crystal & symmetry & method & result \\
\hline
Nb$_4$InB$_2$S & P-6m2 & r2SCAN meta-GGA & Bader volume averaged over Nb sites 13.9 Å³; Bader volume averaged over In sites 24.6 Å³; Bader volume averaged over B sites 12.4 Å³; Bader volume averaged over S sites 18.1 Å³ \\
In$_3$Te$_4$ & C2/m & r2SCAN+rVV10 & Bader volume averaged over In sites 20.7 Å³; Bader volume averaged over Te sites 39.6 Å³ \\
Ca3SiH2 & Cmcm & r2SCAN meta-GGA & Bader volume averaged over Ca sites 15.3 Å³; Bader volume averaged over Si sites 53.8 Å³; Bader volume averaged over H sites 10.9 Å³ \\
RbSrNbO$_4$ & P2$_1$/m & r2SCAN meta-GGA & Bader volume averaged over Rb sites 28.7 Å³; Bader volume averaged over Sr sites 18.2 Å³; Bader volume averaged over Nb sites 11.8 Å³; Bader volume averaged over O sites 20.0 Å³ \\
YAg$_2$AsSe$_4$ & P2/m & r2SCAN meta-GGA & Bader volume averaged over Ag sites 19.6 Å³; Bader volume averaged over Y sites 15.0 Å³; Bader volume averaged over As sites 18.4 Å³; Bader volume averaged over Se sites 27.6 Å³ \\
Pd8AuGa2 & C2/m & r2SCAN meta-GGA & Bader volume averaged over Pd sites 15.6 Å³; Bader volume averaged over Au sites 17.9 Å³; Bader volume averaged over Ga sites 11.2 Å³ \\
SrPt$_3$Rh$_4$O$_{12}$ & Im-3 & r2SCAN meta-GGA & Bader volume averaged over Sr sites 14.5 Å³; Bader volume averaged over Pt sites 14.6 Å³; Bader volume averaged over Rh sites 11.2 Å³; Bader volume averaged over O sites 9.7 Å³ \\
Pd$_{13}$In$_5$ & C2/m & r2SCAN meta-GGA & Bader volume averaged over Pd sites 16.7 Å³; Bader volume averaged over In sites 14.9 Å³ \\
Ba$_3$Ag$_3$Au & C2/m & r2SCAN meta-GGA & Bader volume averaged over Ba sites 31.7 Å³; Bader volume averaged over Ag sites 35.0 Å³; Bader volume averaged over Au sites 33.1 Å³ \\
Y4Ni3Pt & Pmm2 & r2SCAN meta-GGA & Bader volume averaged over Y sites 16.5 Å³; Bader volume averaged over Ni sites 23.3 Å³; Bader volume averaged over Pt sites 29.5 Å³ \\
LaAcCuSe$_4$ & P2$_1$/m & r2SCAN+rVV10 & Bader volume averaged over La sites 21.4 Å³; Bader volume averaged over Cu sites 13.6 Å³; Bader volume averaged over Ac sites 24.5 Å³; Bader volume averaged over Se sites 29.9 Å³ \\
LaCuSe$_2$ & P2$_1$/c & r2SCAN meta-GGA & Bader volume averaged over La sites 21.4 Å³; Bader volume averaged over Cu sites 14.4 Å³; Bader volume averaged over Se sites 28.9 Å³ \\
C$_2$H$_{10}$Ga$_2$Ge$_4$N$_2$O$_{12}$ & P-1 & r2SCAN+rVV10 & Bader volume averaged over N sites 12.1 Å³; Bader volume averaged over H sites 3.6 Å³; Bader volume averaged over Ga sites 8.7 Å³; Bader volume averaged over Ge sites 7.9 Å³; Bader volume averaged over C sites 7.9 Å³; Bader volume averaged over O sites 16.5 Å³ \\
RbBa$_2$Ni$_2$F$_9$ & R3m & r2SCAN+U & Bader volume averaged over Rb sites 21.7 Å³; Bader volume averaged over Ba sites 22.6 Å³; Bader volume averaged over Ni sites 8.7 Å³; Bader volume averaged over F sites 13.1 Å³ \\
SrCuZn2F8 & Cmmm & r2SCAN+U & Bader volume averaged over Sr sites 16.5 Å³; Bader volume averaged over Cu sites 9.0 Å³; Bader volume averaged over Zn sites 9.2 Å³; Bader volume averaged over F sites 14.5 Å³ \\
Sc2HfFe & Cmcm & r2SCAN meta-GGA & Bader volume averaged over Sc sites 13.2 Å³; Bader volume averaged over Hf sites 27.5 Å³; Bader volume averaged over Fe sites 26.3 Å³ \\